{"compound": "triclinic C6H12MgO14P2", "space_group": "P-1", "system": "CB electrons", "method": "HSE06 with spin–orbit coupling", "highest power factor over relaxation time (300 K) [×10¹⁰ W/(m K² s)]": 7.2, "highest power factor over relaxation time (600 K) [×10¹⁰ W/(m K² s)]": 11, "highest power factor over relaxation time (900 K) [×10¹⁰ W/(m K² s)]": 12}
{"compound": "cubic RuTeSe", "space_group": "P213", "system": "at T = 600 K", "method": "r²SCAN", "lattice thermal conductivity [W/(m K)]": 7.5, "isotopically pure lattice thermal conductivity [W/(m K)]": 7.9, "lattice thermal conductivity in 100 nm grains [W/(m K)]": 5.3, "lattice thermal diffusivity [mm²/s]": 3.7, "isochoric heat capacity [MJ/(m³ K)]": 2.04, "heat capacity weighted anharmonic linewidth percent of frequency": 0.52}
{"compound": "tetragonal BeCdSi2As4", "space_group": "I-4", "method": "r2SCAN with spin–orbit coupling", "undoped Seebeck coefficient (900 K) [μV/K]": -145}
{"compound": "orthorhombic Ca2CuAlO5", "space_group": "Ima2", "system": "at T = 600 K", "method": "r²SCAN", "lattice thermal conductivity (a) [W/(m K)]": 2.0, "lattice thermal conductivity (b) [W/(m K)]": 2.6, "lattice thermal conductivity (c) [W/(m K)]": 2.8}
{"compound": "hexagonal Au2InGa2", "space_group": "P63/mmc", "method": "PBEsol with spin–orbit coupling", "plasma energy (a) [eV]": 6.8, "plasma energy (c) [eV]": 4.5}
{"compound": "trigonal Y2PdPt3Al2", "space_group": "P3m1", "method": "r²SCAN", "plasma energy (a) [eV]": 5.1, "plasma energy (c) [eV]": 3.7}
{"compound": "SrGa2P2", "space_group": "R-3m", "system": "at 300 K", "method": "r²SCAN", "lattice thermal conductivity within one 100 nm grain (a) [W/(m K)]": 7.4, "lattice thermal conductivity within one 100 nm grain (b) [W/(m K)]": 7.4, "lattice thermal conductivity within one 100 nm grain (c) [W/(m K)]": 5.7}
{"compound": "orthorhombic Ca4N2S", "space_group": "Cmcm", "method": "r²SCAN", "electron Frohlich coupling": 1.49, "electron polaron binding [meV]": 74, "electron polaron mass [m_e]": 0.63, "hole Frohlich coupling": 2.81, "hole polaron binding [meV]": 141, "hole polaron mass [m_e]": 3.2}
{"compound": "monoclinic AuSbO3", "space_group": "C2/m", "method": "HSE06 with spin–orbit coupling", "undoped Seebeck coefficient (best conducting, 300 K) [μV/K]": -271, "undoped Seebeck coefficient (best conducting, 600 K) [μV/K]": -144, "undoped Seebeck coefficient (best conducting, 900 K) [μV/K]": -103, "undoped Seebeck coefficient (second, 300 K) [μV/K]": -346, "undoped Seebeck coefficient (second, 600 K) [μV/K]": -200, "undoped Seebeck coefficient (second, 900 K) [μV/K]": -156}
{"compound": "Cd2OS", "space_group": "I-42d", "system": "holes", "method": "r2SCAN with spin–orbit coupling", "remark": "The undoped crystal's own electrons and holes change the coefficient by 10 μV/K or more up to 10¹⁸ per cm³ at 600 K and up to 10¹⁹ at 900 K, and the second set's often at heavier doping and lower temperature too. Those values, of which some even have their sign reversed, hang on the gap, and on giving electrons and holes the same relaxation time. r2SCAN usually makes a gap too narrow. HSE06 gives these bands a gap of 1.33 eV", "highest power factor over relaxation time (300 K) [×10¹⁰ W/(m K² s)]": 13, "highest power factor over relaxation time (600 K) [×10¹⁰ W/(m K² s)]": 36, "highest power factor over relaxation time (900 K) [×10¹⁰ W/(m K² s)]": 55}
{"compound": "monoclinic LaPO4", "space_group": "P21/c", "system": "at T = 600 K", "method": "r²SCAN", "frequency below which heat is carried (50%) [cm-1]": 63, "frequency below which heat is carried (90%) [cm-1]": 308}
{"compound": "trigonal Zn3In2S6", "space_group": "P3m1", "method": "r2SCAN and r2SCAN+rVV10", "static dielectric constant": 12.5}
{"compound": "cubic ThMg2", "space_group": "Fd-3m", "method": "r²SCAN", "phonon-limited resistivity at 300 K [μΩ cm]": 57.0}
{"compound": "hexagonal Na6MnS4", "space_group": "P63mc", "method": "r²SCAN", "rms displacement along one axis at 0 K (Na) [Å]": 0.074, "rms displacement along one axis at 0 K (Mn) [Å]": 0.049, "rms displacement along one axis at 0 K (S) [Å]": 0.059}
{"compound": "tetragonal ZnBeSe2", "space_group": "I-42d", "method": "r²SCAN", "rms displacement at 298 K (Zn, c) [Å]": 0.102, "rms displacement at 298 K (Zn, perpendicular to c) [Å]": 0.099, "rms displacement at 298 K (Be, c) [Å]": 0.097, "rms displacement at 298 K (Be, perpendicular to c) [Å]": 0.098, "rms displacement at 298 K (Se, c) [Å]": 0.083, "rms displacement at 298 K (Se, perpendicular to c) [Å]": 0.082}
{"compound": "rhombohedral CuAlP2S6", "space_group": "R3", "method": "r2SCAN+rVV10", "rms displacement at 298 K (S, c) [Å]": 0.138, "rms displacement at 298 K (S, perpendicular to c) [Å]": 0.093}